compound & case & theory & remark & quadrupole coupling C_Q of ¹⁷O [MHz] \\
\hline
amorphous form of InGaZnO4 & O atom (bonded to 1 In and 2 Ga; 2.56 Å from the defect) at an O vacancy holding one H (charge +1; as H on metal; the missing O was bonded to 3 In and 1 Ga; nearest metals In at 2.2 Å, Ga at 2.3 Å, In at 2.3 Å, In at 2.7 Å and Ga at 3.6 Å) & HSE06 on r2SCAN geometries & such values missed their lab check; a learned potential made the glass & 5.43 \\